Calculated properties

Formula	System	Functional	Remark	Quadrupole interaction constant C_Q of the ⁷¹Ga nucleus [MHz]
InGaZnO4 (amorphous, low density, 5.53 g/cm³)	Ga atom (bonded to 4 O; 3.54 Å from the defect) at interstitial H (charge -1; as a hydroxyl; nearest metals Zn at 2.4 Å, Zn at 2.4 Å, Ga at 2.5 Å, In at 2.9 Å and Ga at 2.9 Å)	LAK on r²SCAN geometries	such values missed their lab check; a learned potential made the glass; metals trap two of the electrons, and in HSE06 such forms are almost never as stable as charge +1; includes a lasting rearrangement of the glass	13.8